r²SCAN+rVV10 predicts that a free-standing (001) slab of tetragonal (P42/nmc) ZrO2 with 6 cation layers (indexed on a 3.6 × 3.6 × 5.2 Å cell, with 1 NH3 taken up on each face per 26 Å² cell) (remark: not checked against measurements; the film left that phase as it relaxed, and what it became depends on the search) has a slab energy in excess of the bulk crystal and free NH3 at 0 K, divided by the total area of both surfaces of 0.784 J m⁻² and a relative energy ΔE taking the bulk m-phase (P21/c) and isolated NH3 at 0 K as zero of 271.8 meV per cation.
r²SCAN on r²SCAN+rVV10 geometries predicts that an isolated HfO2(011) slab of 5 cation layers cleaved from the bulk polar orthorhombic Pmn21 phase (indexed on a 3.4 × 5.1 × 3.8 Å cell, with 2 × (O replaced by 2 F) on each face per 43 Å² cell, faces named by its polarization as cut) (remark: not checked against measurements; the film left that phase as it relaxed, and what it became depends on the search) has an area-normalized excess energy ΔE/2A (average of both faces, relative to the crystal and free HF and H2O at 0 K) of -0.483 J m⁻², an energy measured from bulk monoclinic (P21/c) and reservoirs of free HF and H2O at 0 K of -6.0 meV per cation and a vacuum level step across the film (positive-polarization side minus negative-polarization side) of 0.00 eV.
LDA on r²SCAN+rVV10 geometries predicts that a Pca2_1 Hf0.5Zr0.5O2 (101) slab in vacuum (8 cation layers) (polar axis c, Hf and Zr in alternate planes, with 1 × (3 O replaced by 2 N) on each face per 37 Å² cell, faces named by its polarization as cut) (remark: not checked against measurements; the film left that phase as it relaxed, and what it became depends on the search) has an area-normalized excess energy ΔE/2A (average of both faces, relative to the crystal and free NH3 and H2O at 0 K) of 3.896 J m⁻², an energy measured from bulk monoclinic (P21/c) and reservoirs of free NH3 and H2O at 0 K of 1162.0 meV per cation and a vacuum level step across the film (positive-polarization side minus negative-polarization side) of 0.06 eV.
PBEsol on r²SCAN+rVV10 geometries predicts that a free-standing wurtzite (P6_3mc) GaN(0001) slab with 6 cation layers (2×2 cell, with 1 × (OH⁻ added on the positive face and H⁺ added on the negative face) per 35 Å² cell) (remark: not checked against measurements; unsure, as the film's gap is nearly or fully closed in r2SCAN+rVV10; without spin, though a triplet is lower in r2SCAN+rVV10; includes the effect of the field from its faces' net charge; it may have no barrier to the lower form; only metastable) has a slab energy in excess of the bulk crystal and free H2O at 0 K, divided by the total area of both surfaces of 2.038 J m⁻², a total energy minus the energies of bulk wurtzite (B4, P63mc) and isolated H2O at 0 K of 372.3 meV per cation and a total-energy change per pair of compensating surface charges, relative to the bare film, with H2O consumed (negative if favored) of -4.591 eV.
r²SCAN+rVV10 predicts that a free-standing (0001) film of 6 cation layers cut from wurtzite (P63mc) ZnO (2×2 cell, with 1 × (Cl⁻ added on the positive face and H⁺ added on the negative face) per 36 Å² cell) (remark: not checked against measurements; unsure, as the film's gap is nearly or fully closed in r2SCAN+rVV10; includes the effect of the field from its faces' net charge) has a slab energy in excess of the bulk crystal and free HCl at 0 K, divided by the total area of both surfaces of 0.957 J m⁻² and a total energy minus the energies of bulk wurtzite (B4, P63mc) and isolated HCl at 0 K of 180.1 meV per cation.